Formula	Case	Method	Remark	Length of the shortest indium–oxygen bond [angstrom]	Maximum In–O bond length [angstrom]	Length of the In-O bond to the adsorbed species [angstrom]
OH-terminated bixbyite In2O3(111) with a bridging OH density of 3.4 nm⁻²	surface In atom (bonded to 5 O, and to O of the adsorbate; 1.4 Å below the adsorbate-free surface's top heavy atom; one of 2 alike) beside the adsorbed product of the step OH* + EtOH → OEt* + H2O, at a coverage of 0.56/nm²	r2SCAN+rVV10	the product may have lower forms	2.16	2.29	2.28